Simulation summary

F-modified Mo(110) (3.6 F nm⁻² added to the bare surface), recoil ejection of F from the surface, outermost surface F, 3-fold coordinated to Mo, one run after a 5.69 eV kick straight out along the normal, lateral cell area 0.84 nm², 0 K by r2SCAN molecular dynamics (remark: the fragment may still share charge with the slab where its flight was stopped) => rise of the F (at 7.26 fs) 0.54 Å, rise of the F (at 15.44 fs) 1.07 Å, rise of the F (at 23.42 fs) 1.51 Å, rise of the F (at 34.85 fs) 2.04 Å, rise of the F (at 48.52 fs) 2.57 Å, rise of the F (at 61.16 fs) 3.02 Å